CoTi in Pm-3m, (110) surface, 12.5 Å film / PBEsol (remark: doubtful) / mean density of states in a window of roughly ±0.2 eV centred on EF: 0.969 states/eV per atom
La3Sc in P63/mmc, (0001) surface, 5.7 Å film / PBE / mean density of states in a window of roughly ±0.2 eV centred on EF: 1.654 states/eV per atom
CdSn3O4 in Amm2 / LDA / mean density of states in a window of roughly ±0.2 eV centred on EF: 0.068 states/eV per atom
bcc Li / PBE+D3(BJ) / mean density of states in a window of roughly ±0.2 eV centred on EF: 0.455 states/eV per atom / average band velocity magnitude at EF: 8.669 10⁵ m/s
Ni2In3 in P-3m1, (0001) surface plane, t_film = 21.1 Å / PBEsol / mean density of states in a window of roughly ±0.2 eV centred on EF: 0.330 states/eV per atom
FeCo2 in P-6m2, (11-20) surface, 7.3 Å film / PBEsol (remark: doubtful: the cells may differ in a second way, such as a distortion that only some of them made, so their differences needn't come from the stated change) / mean density of states in a window of roughly ±0.2 eV centred on EF: 0.921 states/eV per atom / spin polarization near the Fermi level: -63.08 %
Ti4C3N in R-3m / PBEsol / mean density of states in a window of roughly ±0.2 eV centred on EF: 0.210 states/eV per atom
MoSi2-type Ti2Pd in I4/mmm, (100) surface plane, t_film = 4.6 Å / PBEsol / mean density of states in a window of roughly ±0.2 eV centred on EF: 1.650 states/eV per atom
RuNiAl2 in P4/mmm, (110) surface plane, t_film = 4.2 Å / PBE / mean density of states in a window of roughly ±0.2 eV centred on EF: 0.841 states/eV per atom
Si2CGe in Cm, (010) surface, 5.1 Å film / LDA / mean density of states in a window of roughly ±0.2 eV centred on EF: 0.402 states/eV per atom
CsCl-type LiAg in Pm-3m, (110) surface plane, t_film = 6.7 Å / r2SCAN (remark: doubtful) / mean density of states in a window of roughly ±0.2 eV centred on EF: 0.283 states/eV per atom
Ba2PtAuAs2 in P-6m2 / vdW-DF-cx (remark: doubtful) / mean density of states in a window of roughly ±0.2 eV centred on EF: 0.348 states/eV per atom
TiNbC2 in R-3m, (10-10) surface plane, t_film = 5.4 Å / PBE / mean density of states in a window of roughly ±0.2 eV centred on EF: 0.605 states/eV per atom
CaBAs in C2/m / PBEsol / mean density of states in a window of roughly ±0.2 eV centred on EF: 0.719 states/eV per atom
1T-PtSe2 in P-3m1, sheet, 3 layers / PBEsol (remark: doubtful) / mean density of states in a window of roughly ±0.2 eV centred on EF: 0.170 states/eV per atom
HfTaC2 in R-3m, (11-20) surface plane, t_film = 8.0 Å / r2SCAN / mean density of states in a window of roughly ±0.2 eV centred on EF: 0.252 states/eV per atom
ordered Hf0.25Ti0.75N in P4/mmm, (110) surface plane, t_film = 4.3 Å / PBE / mean density of states in a window of roughly ±0.2 eV centred on EF: 0.566 states/eV per atom
NiPt, (100)-oriented film, t_film ≈ 9 Å, surface ∥ parent {111}_cubic, outermost Pt → Ru / BLYP / mean density of states in a window of roughly ±0.2 eV centred on EF: 1.695 states/eV per atom / spin polarization near the Fermi level: -24.49 % / maximum site-projected spin moment: 0.914 μ_B
S in Pm-3m / PBEsol+D3(BJ) / mean density of states in a window of roughly ±0.2 eV centred on EF: 0.445 states/eV per atom / average band velocity magnitude at EF: 15.05 10⁵ m/s
TiGeSi in C2/c, (001) surface, 8.6 Å film / LDA / mean density of states in a window of roughly ±0.2 eV centred on EF: 0.809 states/eV per atom
NiSi in Pmmn, (001) surface, 18.7 Å film / r2SCAN / mean density of states in a window of roughly ±0.2 eV centred on EF: 0.322 states/eV per atom
MnNiZn2 in P4/mmm / PBEsol / mean density of states in a window of roughly ±0.2 eV centred on EF: 0.607 states/eV per atom / average band velocity magnitude at EF: 4.095 10⁵ m/s / spin polarization near the Fermi level: -36.36 % / maximum site-projected spin moment: 2.612 μ_B
ordered W0.5Mo0.5 in Cmmm, (010) surface plane, t_film = 8.9 Å / PBEsol / mean density of states in a window of roughly ±0.2 eV centred on EF: 0.772 states/eV per atom
Rh2Al9, (001)-oriented film, approximately 9 Å thick / LDA / mean density of states in a window of roughly ±0.2 eV centred on EF: 0.344 states/eV per atom